{"compound": "FeCoP2O8", "space_group": "P2_1/m", "method": "r2SCAN", "largest spin moment on one atom [μB]": 4.160}